formula  symmetry  method  result
intermetallic Fe$_{4}$Pd$_{15}$Zn  No. 123  r2SCAN meta-GGA  Zn-site V$_{zz}$ 0.41 ×10²¹ V/m²; asymmetry parameter η of the Zn EFG tensor 0.00; Zn quadrupolar coupling magnitude 1.21 MHz; highest pure quadrupole resonance frequency of zinc 0.362 MHz
intermetallic Ru$_{2}$Rh  No. 12  r2SCAN meta-GGA  incompressibility 319 GPa
intermetallic TaV$_{5}$Sn$_{2}$  No. 115  r2SCAN meta-GGA  E$_{f}$ -0.10 eV/atom
barium silver indium telluride (BaAgInTe$_{3}$)  No. 11  r²SCAN+rVV10  average partial charge on silver by Bader partitioning 0.14 e; average partial charge on barium by Bader partitioning 1.41 e; average partial charge on indium by Bader partitioning 0.83 e; average partial charge on tellurium by Bader partitioning -0.80 e
lanthanum magnesium silicide (LaMgSi)  No. 62  r2SCAN meta-GGA  La 5d projected DOS at the Fermi level (states/eV per La atom) 1.03; La 4f projected DOS at the Fermi level (states/eV per La atom) 0.055; Si 3p projected DOS at the Fermi level (states/eV per Si atom) 0.13
intermetallic YZrIn$_{2}$  No. 47  r2SCAN meta-GGA  mean Y Bader volume 18.1 Å^3; mean Zr Bader volume 19.6 Å^3; mean In Bader volume 29.2 Å^3
Ca2SnS4  Cmmm  r²SCAN+rVV10  single-crystal elastic constant C11 74.9 GPa; single-crystal elastic constant C12 23.8 GPa; single-crystal elastic constant C13 29.3 GPa; single-crystal elastic constant C22 95.4 GPa; single-crystal elastic constant C23 23.9 GPa; single-crystal elastic constant C33 112 GPa
F$_{13}$RbSb$_{4}$  No. 87  HSE06 hybrid DFT  calculated E$_{g}$ 6.09 eV
C$_{10}$H$_{8}$Cl$_{2}$O$_{4}$  No. 2  HSE06 hybrid DFT  calculated smallest direct gap 4.38 eV; calculated E$_{g}$ (with SOC) 4.35 eV
intermetallic W$_{2}$Ni$_{5}$Pt$_{5}$  No. 12  r2SCAN meta-GGA  unscreened free-carrier plasma energy ħω_p 2.76 eV; lowest principal unscreened plasma frequency 2.41 eV; −ε′/ε″ (633 nm) 0.02; opaque-surface solar absorptance α$_{sol}$ 33 %; visible transmittance T$_{vis}$ at a film thickness of 10 nm 10 %; spectral extent of optical hyperbolicity 0.00 eV
holmium iron carbide (HoFeC$_{2}$)  No. 38  r2SCAN meta-GGA  average partial charge on holmium by Bader partitioning 1.78 e; average partial charge on iron by Bader partitioning 0.41 e; average partial charge on carbon by Bader partitioning -1.09 e
F$_{2}$Fe$_{2}$Li$_{3}$O$_{8}$P$_{2}$  No. 2  r²SCAN+U shifted to the HSE06 gap  RI at 589 nm (24° from the c axis) 1.72; real part of the refractive index at 589 nm with the electric field 14° off the a axis 1.88; real part of the refractive index at 589 nm with the electric field 44° off the b axis 1.99
Ba2CaP2  P21/c  r²SCAN+rVV10  average electron effective mass 1.20 m0
rhodium silver boride (Rh$_{2}$AgB)  No. 166  r2SCAN meta-GGA  average partial charge on rhodium by Bader partitioning -0.15 e; average partial charge on silver by Bader partitioning 0.04 e; average partial charge on boron by Bader partitioning 0.26 e
C$_{13}$H$_{9}$Cl$_{2}$N$_{5}$  No. 2  r²SCAN+rVV10  energy above the hull (EAH) 361 meV/atom; cohesive energy (E$_{coh}$) 5.05 eV/atom; crystallographic density D$_{x}$ 1.63 g cm⁻³
C$_{14}$H$_{18}$Cl$_{2}$N$_{2}$Pd  No. 2  r²SCAN+rVV10  VB1–VB2 splitting 0.10 eV